Simulation summary

We ran r²SCAN on RuNi3Ge2 (P4mm) and found that its volume is 12.5 Å³/atom.
We ran r²SCAN on MgCd2S3 (Immm) and found that its calculated smallest direct gap is 1.258 eV.
We ran PBEsol on ordered Sc0.125Ga0.375Al0.5N (P3m1) and found that its bulk modulus is 187 GPa.
When WTa2S5Te (P3m1) is calculated with r2SCAN+rVV10, the volume is 20.1 Å³/atom.